DFT results

The reaction P-O + HF → P-F + H-O of one molecule with one P-O bond in B- and P-doped silica glass with B:P:Si = 3:2:14 (simulated as Si28B6P4O75) (reactant complex at one typical site, bond length 1.56 Å, attacked P bound to 4 O, leaving O bound to 1 P and 1 Si with a bond angle of 134°) was studied in r²SCAN+rVV10 (remark: the glass is a bond-switching model), where its r(P_attacked–O_leaving) equals 1.55 Å, its P···F separation of the attacked centre and the guest molecule's F equals 2.99 Å, its F–H distance (F from the molecule, H the transferred atom) equals 0.96 Å and its leaving O–transferred H separation equals 2.92 Å. Within r²SCAN+rVV10, the reaction P-O + H2 → P-H + H-O of one molecule with one P-O bond in phosphosilicate glass with one P to eight Si (modelled as Si32P4O74) (at one 1.57 Å bond picked as typical, with the attacked P bonded to 4 O, and the leaving O to 1 P and 1 Si at an angle of 153° to the bond, with the molecule beside it, before it reacts) (remark: the glass is a bond-switching model) is found to have a r(P_attacked–O_leaving) of 1.57 Å, an interatomic distance from the attacked P center to the attacking H of the reacting molecule of 3.73 Å, an internuclear distance r between the attacking and transferred H atoms of the molecule of 0.75 Å and a leaving O–transferred H separation of 4.82 Å.